Simulation summary

Calculations on MoCl₅ adsorbed on NH-precovered Mo(110) with 10.7 NH per nm² (lateral cell area: 1.12 nm²) with optB88-vdW//rev-vdW-DF2 (remark: the same calculation in rev-vdW-DF2 missed its lab check on clean surfaces; the layer rearranges into a higher form than its reference, and a lower one may exist; an adsorbed state may be short-lived) yield an adsorption energy E_ads (negative = bound) of -3.01 eV.